First-principles data

amorphous InGaZnO4 (a-InGaZnO4), O atom (bonded to 1 In, 1 Ga and 2 Zn; 3.32 Å from the defect) at interstitial H (charge -1; as a hydroxyl; nearest metals Zn at 2.4 Å, Ga at 2.4 Å, Zn at 2.5 Å, In at 2.7 Å and In at 2.8 Å); r2SCAN meta-GGA (remark: such values missed their lab check; a learned potential made the glass; metals trap two of the electrons, and in HSE06 such forms are almost never as stable as charge +1); ¹⁷O QCC (C_Q): 2.29 MHz; asymmetry η_Q of the quadrupole coupling tensor: 0.31